[DFT-LDA] parallel bilayer of ZrSe2 sliding from AbC AbC to AbC BcA stacking, anion positions in capital letters, lowest atomic plane first (remark: not checked against measurements; rough, as the gap is nearly or fully closed): sliding barrier (out of AbC AbC stacking) = 57.19 meV per unit cell, sliding barrier per area (out of AbC AbC stacking) = 4.800 meV/Å², sliding barrier (out of AbC BcA stacking) = 0.35 meV per unit cell, peak interlayer shear stress (out of AbC AbC stacking) = 751 MPa
[rev-vdW-DF2] a bilayer of α-In2Se3-type Ga2S3 (fourfold side down) on α-In2Se3-type Ga2S3 (fourfold side up) sliding from AcBbA BcCaB to AcBbA CaAbC stacking, sites lettered from the bottom, anions in capitals (remark: not checked against measurements; sensitive to the choice of valence shells; a change to the β form may be easier than sliding): sliding barrier ΔE = 14.10 meV per unit cell, energy barrier per unit area for interlayer sliding = 1.245 meV/Å^2
[r2SCAN+rVV10] sliding α-In2Se3 vdW bilayer (inner cation planes fourfold coordinated, initial stacking AcBbA BcCaB, final stacking AcBbA CaAbC), compressed along the stacking direction at 1 GPa, stacking written bottom first, anions in caps (remark: not checked against measurements; a layer's own planes slip at some shifts, so it may keep its form only by symmetry; a change to the β form may be easier than sliding): sliding barrier ΔE = 31.63 meV per unit cell, energy barrier per unit area for interlayer sliding = 2.252 meV/Å^2
[r2SCAN+rVV10] an antiparallel bilayer of SnS2 on HfS2 sliding from AbC AcB to AbC BaC stacking, sites lettered from the bottom, anions in capitals, strained to a common lattice (remark: not checked against measurements): sliding barrier (out of AbC AcB stacking) = 18.58 meV per unit cell, sliding barrier per area (out of AbC AcB stacking) = 1.618 meV/Å², sliding barrier (out of AbC BaC stacking) = 8.83 meV per unit cell, peak interlayer shear stress (out of AbC AcB stacking) = 357 MPa
[r2SCAN+rVV10] 1L PtSe2 sliding on 1L HfSe2 in parallel orientation from AbC-AbC to AbC-BcA stacking, site order bottom to top, uppercase = anion, coherently strained layers (remark: not checked against measurements): sliding barrier (out of AbC AbC stacking) = 27.42 meV per unit cell, sliding barrier per area (out of AbC AbC stacking) = 2.293 meV/Å², sliding barrier (out of AbC BcA stacking) = 8.81 meV per unit cell, peak interlayer shear stress (out of AbC AbC stacking) = 492 MPa
[optB86b-vdW] parallel bilayer WSe2 on the sliding pathway with initial state AbA BcB and final state AbA CaC, compressed along the stacking direction at 2 GPa, stacking written bottom first, anions in caps (remark: not checked against measurements; sensitive to the choice of valence shells): sliding barrier ΔE = 28.79 meV per unit cell, energy barrier per unit area for interlayer sliding = 3.059 meV/Å^2, theoretical shear strength for interlayer slip = 810 MPa
[rev-vdW-DF2] bilayer of α-In2Se3-type In2S3 (fourfold side up) on α-In2Se3-type In2S3 (fourfold side down) sliding from AbBcA BcAaB to AbBcA CaBbC stacking, anion positions in capital letters, lowest atomic plane first (remark: not checked against measurements; sensitive to the choice of valence shells; a change to the β form may be easier than sliding): sliding barrier (out of AbBcA BcAaB stacking) = 26.62 meV per unit cell, sliding barrier per area (out of AbBcA BcAaB stacking) = 2.031 meV/Å², sliding barrier (out of AbBcA CaBbC stacking) = 17.93 meV per unit cell
[optB86b-vdW] 0°-aligned H-MoTe2 bilayer undergoing interlayer slip from AbA BcB to AbA CaC, compressed along the stacking direction at 4 GPa, stacking written bottom first, anions in caps (remark: not checked against measurements; sensitive to the choice of valence shells): sliding barrier ΔE = 59.71 meV per unit cell, energy barrier per unit area for interlayer sliding = 5.570 meV/Å^2, theoretical shear strength for interlayer slip = 1377 MPa
[DFT-LDA] parallel bilayer of PtSe2 sliding from AbC AbC to AbC BcA stacking, anion positions in capital letters, lowest atomic plane first (remark: not checked against measurements; rough, as the gap is nearly or fully closed): sliding barrier (out of AbC AbC stacking) = 104.26 meV per unit cell, sliding barrier per area (out of AbC AbC stacking) = 8.897 meV/Å², sliding barrier (out of AbC BcA stacking) = 5.05 meV per unit cell, peak interlayer shear stress (out of AbC AbC stacking) = 2034 MPa
[rev-vdW-DF2] bilayer of α-In2Se3-type Ga2Se3 (fourfold side down) on α-In2Se3-type Ga2Se3 (fourfold side up) sliding from AcBbA BcCaB to AcBbA CaAbC stacking, anion positions in capital letters, lowest atomic plane first (remark: not checked against measurements; sensitive to the choice of valence shells; a change to the β form may be easier than sliding): sliding barrier ΔE = 15.51 meV per unit cell, energy barrier per unit area for interlayer sliding = 1.235 meV/Å^2